Computed values

[LDA] BaIrNiCu (#160): density of states within about 0.2 eV of the Fermi energy = 0.657 states/eV per atom, avg. Fermi velocity vF = 2.599 10⁵ m/s